Compound & Symmetry & Functional & Result \\
\hline
CsIrHBr$_{6}$ & P1 & r²SCAN+rVV10 & net magnetic moment μ 0.00 μB per atom \\
CaCr4S8 & R-3m & r2SCAN meta-GGA & minimum chromium–sulfur bond distance d$_{min}$ 2.37 angstrom; minimum calcium–sulfur bond distance d$_{min}$ 2.80 angstrom \\
ZnBeI$_{4}$ & I222 & r²SCAN+rVV10 & formation energy -0.64 eV atom⁻¹ \\
SrPdBr$_{4}$ & I$\bar{4}$m2 & r²SCAN+rVV10 & n-type DOS effective mass 1.8 mₑ; N$_{c}$ at room temperature 6.1e+19 cm⁻³; energy separation between the two lowest conduction bands 4.00 eV; hole effective mass 2.3 mₑ; hole density-of-states effective mass 7.8 mₑ; VB effective density of states at room temperature 5.5e+20 cm⁻³ \\
Ba$_{2}$Au$_{7}$As & P$\bar{4}$m2 & r2SCAN meta-GGA & ε$_{2}$^inter(0.5 eV) 52; ε$_{2}$^inter(0.75 eV) 41; ε$_{2}$^inter(1 eV) 25; ε$_{2}$^inter(1.25 eV) 31; ε$_{2}$^inter(1.5 eV) 30; ε$_{2}$^inter(2 eV) 18 \\
ZnV2Te4 & I41/amd & r²SCAN+rVV10 & maximum ρλ over the transport axes 193 ×10⁻¹⁶ Ω m²; spin polarization of the current 23 % \\
Li8Nd7Ge10 & Cmmm & r2SCAN meta-GGA & ε′(633 nm) 8.5; imaginary part of the dielectric function at 633 nm 18 \\
AuSn$_{2}$S & R$\bar{3}$m & r2SCAN meta-GGA & ⟨q$_{Bader}$⟩(Au) -0.87 e; ⟨q$_{Bader}$⟩(Sn) 0.92 e; ⟨q$_{Bader}$⟩(S) -0.98 e \\
IrPdSb & P2$_{1}$/m & r2SCAN meta-GGA & K$_{0}$ 150 GPa \\
TiVFe & Cmcm & r2SCAN meta-GGA & maximum ρλ over the transport axes 21.0 ×10⁻¹⁶ Ω m² \\
Sr$_{3}$Au$_{3}$Al & C2/m & r2SCAN meta-GGA & minimum gold–aluminum bond distance d$_{min}$ 2.57 angstrom; nearest-neighbour spacing d(Au–Au) 2.91 angstrom; minimum strontium–gold bond distance d$_{min}$ 3.21 angstrom \\
La$_{6}$CBi$_{2}$N & Fm$\bar{3}$m & r²SCAN+rVV10 & formation energy -0.92 eV atom⁻¹ \\